At the LAK on r2SCAN geometries level, Si3Ge (P-4m2) with B on 2.08% of the Si sites (7.5×10²⁰ cm⁻³) (ordered alloy, periodic array of neutral dopants, site beside 4 Si, at the undoped r2SCAN lattice, site symmetry -42m, no spin-orbit coupling) (remark: not checked against measurements; another form is close in energy, and other methods may prefer it) shows a shift of the valence band edge on doping (aligned at the host's cores) of 0.085 eV, a spectral weight kept by the valence band edge of 99 %, a share of the valence band edge on B of 1.9 %, a shift of the conduction band edge on doping (aligned at the host's cores) of 0.036 eV, a spectral weight kept by the conduction band edge of 100 % and a share of the conduction band edge on B of 0.0 %.
At the r²SCAN level, β-Ga2O3 (C2/m) with Al on 1.67% of the Ga sites (6.3×10²⁰ cm⁻³) (periodic array of neutral dopants, site beside 6 O, at the undoped r2SCAN lattice, site symmetry m, no spin-orbit coupling) (remark: not checked against measurements; another form is close in energy, and other methods may prefer it) shows a shift of the valence band edge on doping (aligned at the host's cores) of 0.006 eV, a spectral weight kept by the valence band edge of 100 %, a share of the valence band edge on Al of 0.0 %, a shift of the conduction band edge on doping (aligned at the host's cores) of 0.016 eV, a spectral weight kept by the conduction band edge of 100 % and a share of the conduction band edge on Al of 0.4 %.
At the LAK on r2SCAN geometries level, ZnO (P63mc) with Sr on 6.25% of the Zn sites (2.6×10²¹ cm⁻³) (periodic array of neutral dopants, at the undoped r2SCAN lattice, no spin-orbit coupling) (remark: not checked against measurements) shows a shift of the valence band edge on doping (aligned at the host's cores) of 0.059 eV, a spectral weight kept by the valence band edge of 80 %, a share of the valence band edge on Sr of 0.4 %, a shift of the conduction band edge on doping (aligned at the host's cores) of 0.165 eV, a spectral weight kept by the conduction band edge of 89 % and a share of the conduction band edge on Sr of 1.5 %.
According to r²SCAN, 4H-SiC (P63mc) with Te on 2.78% of the Si sites (1.3×10²¹ cm⁻³) (periodic array of neutral dopants, site beside 4 C (quasi-cubic), at the undoped r2SCAN lattice, site symmetry m, no spin-orbit coupling) (remark: not checked against measurements; another form is close in energy, and other methods may prefer it) has a shift of the valence band edge on doping (aligned at the host's cores) of -0.051 eV, a spectral weight kept by the valence band edge of 97 % and a share of the valence band edge on Te of 0.8 %.
At the TASK on r2SCAN geometries level, InGaZnO4 (R3m) with Nb on 6.25% of the Ga sites (7.7×10²⁰ cm⁻³) (crystal with Ga and Zn in separate layers, periodic array of neutral dopants, at the undoped r2SCAN lattice, site symmetry m, no spin-orbit coupling) (remark: not checked against measurements; another form is close in energy, and other methods may prefer it) shows a shift of the valence band edge on doping (aligned at the host's cores) of -0.030 eV, a spectral weight kept by the valence band edge of 96 %, a share of the valence band edge on Nb of 0.1 %, a spin splitting of the valence band edge (minority minus majority) of 0.004 eV, a shift of the conduction band edge on doping (aligned at the host's cores) of 0.004 eV and a spectral weight kept by the conduction band edge of 98 %.
At the HSE06 on r2SCAN geometries level, InP (F-43m) at a substitutional O doping level of 7.3×10²⁰ cm⁻³ (P-site dopant fraction x = 3.7%) (non-SOC calculation, ordered array of charge-neutral dopants, undoped r2SCAN+rVV10 cell parameters) (remark: not checked against measurements; its carriers are neither clearly free nor bound) shows a shift of the valence band edge on doping (aligned at the host's cores) of -0.061 eV, a spectral weight kept by the valence band edge of 93 % and a share of the valence band edge on O of 0.7 %.
According to r²SCAN, In2O3 (Ia-3) with H on 4.17% of the O sites (1.9×10²¹ cm⁻³) (periodic array of neutral dopants, at the undoped r2SCAN lattice, no spin-orbit coupling) (remark: not checked against measurements) has a shift of the valence band edge on doping (aligned at the host's cores) of -0.048 eV, a spectral weight kept by the valence band edge of 94 %, a share of the valence band edge on H of 0.3 %, a shift of the conduction band edge on doping (aligned at the host's cores) of 0.446 eV, a spectral weight kept by the conduction band edge of 84 % and a share of the conduction band edge on H of 5.5 %.
According to r²SCAN, InGaZnO4 in the R3m structure with 11.1% Ge occupancy of the Ga positions (dopant density 1.4×10²¹ cm⁻³) (crystalline, Ga and Zn in distinct layers, ordered neutral dopants, lattice constants fixed at pristine r2SCAN values, SOC neglected) (remark: not checked against measurements) has a shift of the valence band edge on doping (aligned at the host's cores) of -0.061 eV, a spectral weight kept by the valence band edge of 98 %, a share of the valence band edge on Ge of 0.1 %, a shift of the conduction band edge on doping (aligned at the host's cores) of -0.142 eV, a spectral weight kept by the conduction band edge of 98 % and a share of the conduction band edge on Ge of 3.4 %.
At the TASK on r2SCAN geometries level, hexagonal SiC (4H, P6₃mc) with 1.0×10²¹ N atoms/cm³ occupying 2.08% of the Si positions (neutral impurity under periodic boundary conditions, hexagonal-layer site surrounded by 4 C, site-symmetry group 3m, cell held at the undoped r2SCAN lattice, without spin-orbit coupling) (remark: not checked against measurements; another form is close in energy, and other methods may prefer it) shows a shift of the valence band edge on doping (aligned at the host's cores) of -0.007 eV, a spectral weight kept by the valence band edge of 97 %, a share of the valence band edge on N of 0.3 %, a spin splitting of the valence band edge (minority minus majority) of 0.023 eV, a shift of the conduction band edge on doping (aligned at the host's cores) of 0.052 eV and a spectral weight kept by the conduction band edge of 95 %.
At the LAK on r2SCAN geometries level, monoclinic β-Ga2O3 (C2/m) with 1.67% of the O atoms replaced by Cl (9.5×10²⁰ cm⁻³) (periodic array of neutral dopants, site beside 3 Ga (1 of them tetrahedral), at the undoped r2SCAN lattice, no spin-orbit coupling) (remark: not checked against measurements) shows a shift of the valence band edge on doping (aligned at the host's cores) of -0.006 eV, a spectral weight kept by the valence band edge of 96 %, a share of the valence band edge on Cl of 1.2 %, a shift of the conduction band edge on doping (aligned at the host's cores) of 0.006 eV, a spectral weight kept by the conduction band edge of 99 % and a share of the conduction band edge on Cl of 0.8 %.
According to r²SCAN, bulk GaN (P63mc) in which sulfur occupies 6.25% of the nitrogen positions (impurity density 2.7×10²¹ cm⁻³) (periodically doped with neutral impurities, r2SCAN cell parameters from before doping, excluding SOC) (remark: not checked against measurements; its carriers are neither clearly free nor bound) has a shift of the valence band edge on doping (aligned at the host's cores) of -0.034 eV, a spectral weight kept by the valence band edge of 94 % and a share of the valence band edge on S of 8.3 %.
According to TASK on r2SCAN geometries, SiGe (F-43m) at a substitutional Sn doping level of 3.7×10²⁰ cm⁻³ (Si-site dopant fraction x = 1.56%) (periodically doped ordered alloy, neutral impurities, r2SCAN cell parameters from before doping, excluding SOC) (remark: not checked against measurements) has a shift of the valence band edge on doping (aligned at the host's cores) of 0.019 eV, a spectral weight kept by the valence band edge of 99 %, a share of the valence band edge on Sn of 1.8 %, a shift of the conduction band edge on doping (aligned at the host's cores) of 0.000 eV, a spectral weight kept by the conduction band edge of 98 % and a share of the conduction band edge on Sn of 0.8 %.
At the r²SCAN level, the P-4m2 phase of Si3Ge with gallium substituted for 6.25% of its germanium atoms (7.5×10²⁰ dopants per cm³) (periodically doped ordered alloy, neutral impurities, r2SCAN cell parameters from before doping, excluding SOC) (remark: not checked against measurements) shows a shift of the valence band edge on doping (aligned at the host's cores) of 0.106 eV, a spectral weight kept by the valence band edge of 97 %, a share of the valence band edge on Ga of 3.9 %, a shift of the conduction band edge on doping (aligned at the host's cores) of 0.069 eV, a spectral weight kept by the conduction band edge of 98 % and a share of the conduction band edge on Ga of 2.0 %.
According to HSE06 on r2SCAN geometries, SnO2 (P42/mnm) heavily doped with Br to 1.1×10²¹ cm⁻³ (2.08% substitution of O) (periodic array of neutral dopants, at the undoped r2SCAN lattice, site symmetry m, no spin-orbit coupling) (remark: not checked against measurements; another form is close in energy, and other methods may prefer it) has a shift of the valence band edge on doping (aligned at the host's cores) of -0.011 eV, a spectral weight kept by the valence band edge of 85 %, a share of the valence band edge on Br of 4.4 %, a shift of the conduction band edge on doping (aligned at the host's cores) of -0.117 eV, a spectral weight kept by the conduction band edge of 98 % and a share of the conduction band edge on Br of 1.2 %.
At the LAK on r2SCAN geometries level, SiGe (F-43m) at a substitutional B doping level of 3.7×10²⁰ cm⁻³ (Ge-site dopant fraction x = 1.56%) (periodically doped ordered alloy, neutral impurities, r2SCAN cell parameters from before doping, excluding SOC) (remark: not checked against measurements) shows a shift of the valence band edge on doping (aligned at the host's cores) of 0.036 eV, a spectral weight kept by the valence band edge of 99 %, a share of the valence band edge on B of 0.9 %, a shift of the conduction band edge on doping (aligned at the host's cores) of 0.026 eV, a spectral weight kept by the conduction band edge of 99 % and a share of the conduction band edge on B of 0.2 %.
At the LAK on r2SCAN geometries level, In2O3 (Ia-3) with Lu on 3.12% of the In sites (9.5×10²⁰ cm⁻³) (periodic array of neutral dopants, site beside 6 O, at the undoped r2SCAN lattice, site symmetry 2, no spin-orbit coupling) (remark: not checked against measurements; another form is close in energy, and other methods may prefer it) shows a shift of the valence band edge on doping (aligned at the host's cores) of -0.011 eV, a spectral weight kept by the valence band edge of 97 %, a share of the valence band edge on Lu of 0.1 %, a shift of the conduction band edge on doping (aligned at the host's cores) of 0.080 eV, a spectral weight kept by the conduction band edge of 98 % and a share of the conduction band edge on Lu of 1.0 %.